First-principles data

Q: What does r²SCAN+rVV10 give for YPu₃Te₄ (Cmmm)?
A: The average net Bader charge per Y atom is 1.71 e, the average net Bader charge per Pu atom is 1.31 e and the average net Bader charge per Te atom is -1.41 e.

Task: estimate the r2SCAN result for Hf₂ZrAl₂ (P4/mbm).
Answer: average net Bader charge per Hf atom 0.76 e, average net Bader charge per Zr atom 0.83 e and average net Bader charge per Al atom -1.18 e

Q: What does r2SCAN give for W₆Mo₂Cr (Fmmm)?
A: The average net Bader charge per W atom is -0.08 e, the average net Bader charge per Mo atom is 0.05 e and the average net Bader charge per Cr atom is 0.36 e.

Q: What does r²SCAN+U give for MgMnVO4 (C2221)?
A: The average net Bader charge per Mg atom is 1.76 e, the average net Bader charge per Mn atom is 1.53 e, the average net Bader charge per V atom is 2.20 e and the average net Bader charge per O atom is -1.37 e.

Q: What does r²SCAN+rVV10 give for PdTe₂ (Cmc2₁)?
A: The average net Bader charge per Pd atom is -0.16 e and the average net Bader charge per Te atom is 0.08 e.

Q: What does r²SCAN+U give for CoAs₂Te₂O₁₀ (P1̄)?
A: The average net Bader charge per Co atom is 1.48 e, the average net Bader charge per As atom is 2.86 e, the average net Bader charge per Te atom is 2.50 e and the average net Bader charge per O atom is -1.22 e.

Q: What does r²SCAN+U give for Ba₂BiFeO₅ (Cmc2₁)?
A: The average net Bader charge per Ba atom is 1.57 e, the average net Bader charge per Bi atom is 1.78 e, the average net Bader charge per Fe atom is 1.72 e and the average net Bader charge per O atom is -1.33 e.

Q: What does r2SCAN give for Mg14NiZn (P-6m2)?
A: The average net Bader charge per Mg atom is 0.62 e, the average net Bader charge per Ni atom is -3.97 e and the average net Bader charge per Zn atom is -2.70 e.

Task: estimate the r2SCAN result for Ca₄Cu₃Zn₂As₅ (P6₃/mmc).
Answer: average net Bader charge per Ca atom 1.44 e, average net Bader charge per Cu atom -0.14 e, average net Bader charge per Zn atom 0.56 e and average net Bader charge per As atom -1.29 e

Task: estimate the r2SCAN result for Ti₃CuAl₂C (Fd3̄m).
Answer: average net Bader charge per Ti atom 1.34 e, average net Bader charge per Cu atom -2.77 e, average net Bader charge per Al atom 0.48 e and average net Bader charge per C atom -2.20 e

Task: estimate the r2SCAN result for YCo₂GeP (I4mm).
Answer: average net Bader charge per Y atom 1.73 e, average net Bader charge per Co atom -0.17 e, average net Bader charge per Ge atom -0.46 e and average net Bader charge per P atom -0.93 e

Task: estimate the r2SCAN result for Sc₈Se₃S₄ (C2/m).
Answer: average net Bader charge per Sc atom 1.48 e, average net Bader charge per Se atom -1.62 e and average net Bader charge per S atom -1.75 e

Task: estimate the r2SCAN result for Fe3Ir4 (I4/mmm).
Answer: average net Bader charge per Fe atom 0.52 e and average net Bader charge per Ir atom -0.39 e

Q: What does r²SCAN+rVV10 give for Ni₅IrTe₁₂ (C2/m)?
A: The average net Bader charge per Ni atom is 0.07 e, the average net Bader charge per Ir atom is -0.41 e and the average net Bader charge per Te atom is 0.01 e.

Q: What does r2SCAN give for Ba₂V₂O₇ (P1̄)?
A: The average net Bader charge per Ba atom is 1.66 e, the average net Bader charge per V atom is 2.26 e and the average net Bader charge per O atom is -1.12 e.

Task: estimate the r2SCAN result for YCoSn (C2/m).
Answer: average net Bader charge per Y atom 1.58 e, average net Bader charge per Co atom -0.91 e and average net Bader charge per Sn atom -0.67 e